Computed values

Within HSE06 hybrid DFT, F on N's site next to In on Ga's site in wurtzite GaN in P63mc (charge +1, spin 1/2, about Cs symmetry, nucleus: Ga with 3 N at 1.90 to 1.91 Å and 1 F at 2.10 Å, 3.33 Å from the atom with the most spin, mean of 2 alike) (remark: this charge is never the stable one; the isotropic part lacks core polarization) is found to have an isotropic ⁶⁹Ga hyperfine coupling a of 43.1 MHz and an axial ⁶⁹Ga hyperfine coupling b (A∥ = a + 2b) of 10.8 MHz.